DFT results

[r2SCAN] h-BN (space group P63/mmc), C on N's site next to Mg on B's site, at the measured lattice, charge 0 (remark: such values missed their lab check, which had only other elements): initial-state B 1s BE shift vs. pristine bulk (one atom, 3.3 Å from defect center) = 0.69 eV, initial-state chemical shift of the B 1s binding energy with respect to the defect-free host, averaged over 2 atoms located 3.6 Å from the center of the defect = 0.69 eV